PET-OMAD-S (machine-learned potential) predicts that AlN2Ti in P4/mmm, tetragonal has a transverse wave speed cT in a polycrystalline solid of 6.158 km s⁻¹ and a θD from elastic constants of 972.2 K.